Computed values

compound & functional & remark & 0 K thermochemical limit for the reaction [eV] \\
\hline
the gas-phase dissociative ionization e⁻ + ZrPh(OMe)3 → ZrPh(OMe)2 + OCH3⁺ (rearranged) + 2 e⁻ & r²SCAN-D4//ωB97X-D3(BJ) & not checked against measurements & 12.27 \\
dissociative ionization of gas-phase MoCl6 by electron impact to give MoCl5⁺ + Cl + 2e⁻ & CCSD(T)//ωB97X-D3(BJ) & not checked against measurements; some of this molecule's thresholds have a large triples correction & 10.44 \\